At the MACE-MPA-0 (machine-learned potential) level, Bi2Te6W (R-3) (at 1.5 GPa) shows a mean atomic volume of 32 A^3/atom.

At the PBE+U level, Cr4B6O15 (P1) shows a mean atomic volume of 11 A^3/atom.

At the DFT (r2SCAN) level, Hf5NbN6 (P-3m1) (+0.5% biaxial strain in the (0001) plane) shows a mean atomic volume of 11 A^3/atom.

According to DFT-PBE, HfVW (Imma) has a mean atomic volume of 17 A^3/atom.

According to DFT-PBEsol, AuBi2NiSn6 (P2) has a mean atomic volume of 25 A^3/atom.

At the DFT-PBEsol level, KLiSe2 (P63/mmc) shows a mean atomic volume of 26 A^3/atom.

At the DFT-PBEsol level, AlCu2O4Sc (P312) shows a mean atomic volume of 11 A^3/atom.

According to rev-vdW-DF2, B4SnZn (Pmmm) (at 4 GPa) has a mean atomic volume of 11 A^3/atom.